First-principles data

Within r2SCAN meta-GGA, FrOH·H2O (Cmc21) is found to have an electron effective mass m$_n$* (density of states) of 0.36 m_e, a CB effective density of states at 300 K of 5.4e+18 per cm³, an energy separation between the two lowest conduction bands of 1.98 eV, an effective mass of a hole (m*$_h$) of 14 m_e, a valence-band density-of-states effective mass of 22 m_e and an effective valence band density of states (300 K) of 2.6e+21 per cm³. Tl2AgBiF6 (C2/m) was studied in r2SCAN meta-GGA, where its electron effective mass m$_n$* (density of states) equals 2.6 m_e, its CB effective density of states at 300 K equals 1.1e+20 per cm³, its energy separation between the two lowest conduction bands equals 0.62 eV, its effective mass of a hole (m*$_h$) equals 1.2 m_e, its valence-band density-of-states effective mass equals 1.4 m_e and its effective valence band density of states (300 K) equals 4.1e+19 per cm³. triclinic C$_4$H$_9$NO$_2$S (P-1) was studied in r²SCAN+rVV10, where its electron effective mass m$_n$* (density of states) equals 6.4 m_e, its CB effective density of states at 300 K equals 4e+20 per cm³, its energy separation between the two lowest conduction bands equals 0.10 eV, its effective mass of a hole (m*$_h$) equals 3.8 m_e, its valence-band density-of-states effective mass equals 5.4 m_e and its effective valence band density of states (300 K) equals 3.1e+20 per cm³. orthorhombic K$_2$UOS$_3$ (Immm) was studied in r²SCAN+rVV10, where its electron effective mass m$_n$* (density of states) equals 7.4 m_e, its CB effective density of states at 300 K equals 5e+20 per cm³, its energy separation between the two lowest conduction bands equals 0.00 eV, its effective mass of a hole (m*$_h$) equals 1.4 m_e, its valence-band density-of-states effective mass equals 3.8 m_e and its effective valence band density of states (300 K) equals 1.9e+20 per cm³.